Calculated properties

Formula & Space group & System & Method & Calculated smallest direct gap [eV] \\
\hline
In2Al2PAs3 & Cm & -2.4% uniaxial strain along [010] & HSE06@PBE & 1.483 \\